compound & symmetry & functional & result \\
\hline
LuIrGe & No. 62 & r2SCAN meta-GGA & Lu 5d contribution to N(E$_{F}$) in states per eV per Lu atom 0.31; Lu 4f contribution to N(E$_{F}$) in states per eV per Lu atom 0.002; Ir 5d contribution to N(E$_{F}$) in states per eV per Ir atom 0.27; Ge 4s contribution to N(E$_{F}$) in states per eV per Ge atom 0.022; Ge 4p contribution to N(E$_{F}$) in states per eV per Ge atom 0.17 \\
Hf$_{5}$VN$_{6}$ & No. 12 & r2SCAN meta-GGA & Hf 5d contribution to N(E$_{F}$) in states per eV per Hf atom 0.52; V 3d contribution to N(E$_{F}$) in states per eV per V atom 0.65; N 2p contribution to N(E$_{F}$) in states per eV per N atom 0.11 \\
ZrAuSn$_{2}$ & No. 123 & r2SCAN meta-GGA & Zr 4d contribution to N(E$_{F}$) in states per eV per Zr atom 0.77; Au 5d contribution to N(E$_{F}$) in states per eV per Au atom 0.072; Sn 5s contribution to N(E$_{F}$) in states per eV per Sn atom 0.087; Sn 5p contribution to N(E$_{F}$) in states per eV per Sn atom 0.33 \\
Sc$_{4}$ZrRh & No. 12 & r2SCAN meta-GGA & Sc 3d contribution to N(E$_{F}$) in states per eV per Sc atom 0.72; Zr 4d contribution to N(E$_{F}$) in states per eV per Zr atom 1.13; Rh 4d contribution to N(E$_{F}$) in states per eV per Rh atom 0.18 \\
CsFeIrO6 & P312 & r2SCAN+U & Fe 3d contribution to N(E$_{F}$) in states per eV per Fe atom 0.30; Ir 5d contribution to N(E$_{F}$) in states per eV per Ir atom 0.25; O 2p contribution to N(E$_{F}$) in states per eV per O atom 0.25 \\
LaAuGe & No. 187 & r2SCAN meta-GGA & La 5d contribution to N(E$_{F}$) in states per eV per La atom 0.98; La 4f contribution to N(E$_{F}$) in states per eV per La atom 0.077; Au 5d contribution to N(E$_{F}$) in states per eV per Au atom 0.060; Ge 4s contribution to N(E$_{F}$) in states per eV per Ge atom 0.008; Ge 4p contribution to N(E$_{F}$) in states per eV per Ge atom 0.36 \\
ScPt5Ga & P4/mmm & r2SCAN meta-GGA & Sc 3d contribution to N(E$_{F}$) in states per eV per Sc atom 0.30; Pt 5d contribution to N(E$_{F}$) in states per eV per Pt atom 0.60; Ga 4s contribution to N(E$_{F}$) in states per eV per Ga atom 0.058; Ga 4p contribution to N(E$_{F}$) in states per eV per Ga atom 0.25 \\
Sr3Zn9Al2 & Immm & r2SCAN meta-GGA & Sr 4d contribution to N(E$_{F}$) in states per eV per Sr atom 0.69; Zn 3d contribution to N(E$_{F}$) in states per eV per Zn atom 0.007; Al 3p contribution to N(E$_{F}$) in states per eV per Al atom 0.37 \\